Within r²SCAN+rVV10, WF5 (space group P-1) is found to have a crystal density of 5.84 g/cc and a cohesive energy of 4.87 eV/atom.
Within r2SCAN, Hf4Ti3In2PbB6N2 (space group P3m1) is found to have a magnetic moment per atom of 0.00 Bohr magnetons per atom.
Within r2SCAN, the (001) surface plane of AuWTa2 (space group Cmme) (remark: on (001), next to Au) is found to have a H2O dissociation barrier starting from the gas-phase molecule at the r2SCAN level of 1.17 eV, a ΔE‡_diss(H2O*, r²SCAN) of 1.47 eV, a r2SCAN saddle-point energy for H2O dissociation of 1.17 eV and a r²SCAN co-adsorption energy of adjacent H2O fragments of 0.64 eV.
BeZn3O4 (space group I-42m) was studied in DD-RSH-CAM with spin-orbit coupling, where its calculated E_gap equals 4.90 eV.
Mg10GeTe12 (space group P3) was studied in r²SCAN+rVV10, where its magnetic moment per atom equals 0.00 Bohr magnetons per atom.
Within r²SCAN+rVV10, Al5Mg3BiTe9 (space group P1) is found to have a magnetic moment per atom of 0.00 Bohr magnetons per atom.
Within r2SCAN, the (110) surface of CoBe (space group Pm-3m) (no spin) is found to have a work function of 5.07 eV.
Sr10O25As6 (space group P-6) was studied in r2SCAN, where its crystal density equals 4.40 g/cc, its energy above the convex hull of competing phases equals 15 meV per atom and its cohesive energy equals 5.12 eV/atom.